First-principles data

DFT-LDA gives LiAlS2 (I-42d) (remark: without LO-TO splitting) a highest zone-center phonon of 449 cm-1.
PET-MAD-S 1.6+D3(BJ) (machine-learned potential) predicts that Cu2InAlTe4 (I-4) has a shear modulus (Hill average) of 20.37 GPa, a Young's modulus (Hill average) of 54.07 GPa, an elastic constant C11 of 67.97 GPa, an elastic constant C12 of 43.89 GPa, an elastic constant C13 of 44.74 GPa and an elastic constant C33 of 66.82 GPa.
r2SCAN meta-GGA predicts that Ba₃As₂P₄N₈O₆ (P1̄, no. 2) (uniaxial strain ∥ [001]: +1.2%) has a lattice constant a of 6.384 Å, a lattice constant b of 7.494 Å, a lattice constant c of 7.618 Å, a density of 4.674 g/cm³, a mean distance to the nearest neighbour of 1.755 Å and a shortest distance from Ba to its first shell of neighbours of 2.750 Å.
r2SCAN meta-GGA gives BiAg2GaS4 (I-4) a hole mass (harmonic mean over directions) of 0.738 m_e.